DFT results

| Compound | Symmetry | Case | Functional | Remark | Result |
|---|---|---|---|---|---|
| rhombohedral YAlPAs | R3m, #160 | - | DFT-PBEsol | doubtful: the cell is unstable against strain in DFT | single-crystal elastic constant C11 80.58 GPa; single-crystal elastic constant C12 44.85 GPa; single-crystal elastic constant C13 43.67 GPa; single-crystal elastic constant C33 120.4 GPa; single-crystal elastic constant C44 -16.38 GPa |
| trigonal ZrSiC2 | P3m1, #156 | - | PET-OMAD-S (machine-learned potential) | - | single-crystal elastic constant C11 283.0 GPa; single-crystal elastic constant C12 95.83 GPa; single-crystal elastic constant C13 91.75 GPa; single-crystal elastic constant C33 344.5 GPa; single-crystal elastic constant C44 -8.26 GPa |
| cubic NbV | Pm-3m, #221 | - | PET-OMat-S (machine-learned potential) | - | single-crystal elastic constant C11 201.5 GPa; single-crystal elastic constant C12 142.7 GPa; single-crystal elastic constant C44 -26.73 GPa |
| CsCl-type NbRu | - | - | DFT-PBEsol | doubtful: the cell is unstable against strain in DFT | single-crystal elastic constant C11 155.9 GPa; single-crystal elastic constant C12 306.2 GPa; single-crystal elastic constant C44 75.84 GPa |
| cubic ScP | Fm-3m, #225 | same cell size and shape as PrP | MACE-MPA-0 (machine-learned potential) | - | single-crystal elastic constant C11 -3.81 GPa; single-crystal elastic constant C12 19.43 GPa; single-crystal elastic constant C44 42.91 GPa |
| hexagonal KSnPBr2 | P-6m2, #187 | - | PW91 | - | single-crystal elastic constant C11 24.53 GPa; single-crystal elastic constant C12 27.66 GPa; single-crystal elastic constant C13 11.90 GPa; single-crystal elastic constant C33 51.83 GPa; single-crystal elastic constant C44 6.48 GPa |
| rhombohedral Hg2SSe | R-3m, #166 | same cell size and shape as Pb2SSe | SevenNet-0 (machine-learned potential) | - | single-crystal elastic constant C11 39.77 GPa; single-crystal elastic constant C12 26.29 GPa; single-crystal elastic constant C13 11.17 GPa; single-crystal elastic constant C33 51.14 GPa; single-crystal elastic constant C44 -6.04 GPa |
| ZrV2N3 | I4/mmm | - | PET-OMAD-S (machine-learned potential) | - | single-crystal elastic constant C11 454.6 GPa; single-crystal elastic constant C12 249.8 GPa; single-crystal elastic constant C13 110.0 GPa; single-crystal elastic constant C33 426.3 GPa; single-crystal elastic constant C44 -17.37 GPa |